DFT results

With BEEF-vdW, we obtain for rhombohedral CoPtGe₄(11-20) (space group R-3m, no. 166) (t_film = 6.1 Å) (remark: doubtful: it includes the strain energy of another functional's geometry) an E_surf of 0.86 J m⁻². Calculations on the (010) surface of SrSb2 (space group P21/m) (10.8 Å film) with HSE06 (remark: doubtful: it includes the strain energy of another functional's geometry) yield an E_surf of 0.63 J m⁻². Calculations on tetragonal FrLiMgTe₂(100) (space group I-4m2, no. 119) (t_film = 13.9 Å) with HSE06 yield an E_surf of 0.39 J m⁻². With PET-MAD-S 1.6 (machine-learned potential), we obtain for monoclinic ordered Mg₀.₅Hg₀.₅Se(010) (space group Cm, no. 8) (t_film = 4.3 Å) an E_surf of 0.31 J m⁻². Calculations on monoclinic KTlS(100) (space group P2₁/m, no. 11) (t_film = 22.2 Å) with SevenNet-0 (machine-learned potential) yield an E_surf of 0.09 J m⁻². Calculations on trigonal CsPbBiCl₆(11-20) (space group P312, no. 149) (t_film = 11.0 Å) with HSE06 yield an E_surf of 0.14 J m⁻². With r2SCAN+D3(BJ), we obtain for orthorhombic ordered Sc₀.₆Ga₀.₄N(010) (space group Immm, no. 71) (t_film = 4.4 Å) an E_surf of 1.30 J m⁻². With r2SCAN, we obtain for orthorhombic Mg₂Cd₂HgTe₅(100) (space group Imm2, no. 44) (t_film = 6.9 Å) an E_surf of 0.31 J m⁻². Calculations on monoclinic Mn₂SbVO₆(010) (space group P2₁/c, no. 14) (t_film = 5.4 Å) with MACE-MPA-0 (machine-learned potential) (remark: not the ground state) yield an E_surf of 0.65 J m⁻². With PBEsol, we obtain for monoclinic LiRuO₃(001) (space group P2₁/m, no. 11) (t_film = 7.1 Å) an E_surf of 0.87 J m⁻². With PBEsol, we obtain for the (100) surface of GdCu2Si2 (space group I4/mmm) (7.9 Å film) an E_surf of 1.83 J m⁻². With r2SCAN, we obtain for the (11-20) surface of Ti2RhNiSb2 (space group R3m) (10.5 Å film) (remark: doubtful: it includes the strain energy of another functional's geometry) an E_surf of 1.25 J m⁻². With PET-OMat-S (machine-learned potential), we obtain for tetragonal Fe₃GaAl₂(101) (space group P4/mmm, no. 123) (t_film = 10.8 Å) an E_surf of 1.85 J m⁻². With PBEsol, we obtain for tetragonal Ba₂Se₃(110) (space group I4₁md, no. 109) (t_film = 6.4 Å) an E_surf of 0.47 J m⁻². Calculations on rhombohedral MgHfSn₂(10-10) (space group R-3m, no. 166) (t_film = 4.8 Å) with PET-OMAD-S (machine-learned potential) yield an E_surf of 0.88 J m⁻². Calculations on rhombohedral Zr₆RuIn(10-10) (space group R-3, no. 148) (t_film = 11.7 Å) with HSE06 (remark: doubtful: it includes the strain energy of another functional's geometry) yield an E_surf of 1.89 J m⁻². Calculations on rhombohedral InGa₃AsSb₃(11-20) (space group R3m, no. 160) (t_film = 6.5 Å) with r2SCAN yield an E_surf of 0.51 J m⁻². With PBEsol, we obtain for orthorhombic In₃AsSSe₂(100) (space group Pmn2₁, no. 31) (t_film = 6.2 Å) an E_surf of 0.46 J m⁻². With PBEsol, we obtain for hexagonal Hf₃O(11-20) (space group P6₃22, no. 182) (t_film = 5.5 Å) an E_surf of 2.47 J m⁻². Calculations on tetragonal FeNiZn₂(110) (space group P4/mmm, no. 123) (t_film = 3.7 Å) with r2SCAN yield an E_surf of 1.75 J m⁻². Calculations on hexagonal FeNiGe(10-10) (t_film = 10.4 Å) with r2SCAN (remark: not the ground state) yield an E_surf of 1.48 J m⁻². With BEEF-vdW, we obtain for the (101) surface of Ti5GeSb2 (space group I4/mcm) (11.5 Å film) (remark: doubtful: it includes the strain energy of another functional's geometry) an E_surf of 1.51 J m⁻². With r2SCAN, we obtain for rhombohedral ordered AlP₀.₅Sb₀.₅(11-20) (space group R3m, no. 160) (t_film = 6.2 Å) an E_surf of 0.73 J m⁻². Calculations on monoclinic InAl₄As₂Sb₃(010) (space group Cm, no. 8) (t_film = 4.3 Å) with HSE06 yield an E_surf of 0.48 J m⁻².